First-principles data

r²SCAN gives the indium aluminum nitride InAlN2 (space group No. 33) a ρ_calc of 5.54 g/cm³, a decomposition energy (negative if stable) of 14 meV atom⁻¹ and a cohesive energy of 4.74 eV atom⁻¹.
r²SCAN predicts that the hafnium titanium carbide Hf2TiC2 (space group No. 12) has a total magnetic moment per atom of 0.00 μ_B/atom.
r²SCAN predicts that a (131)-oriented surface of hafnium tantalum boride HfTaB3 (space group No. 63) has a γ_surf of 3.10 J/m².
r2SCAN+rVV10 predicts that zirconium silicon selenide (space group No. 139) has a formation energy per atom of -1.19 eV atom⁻¹.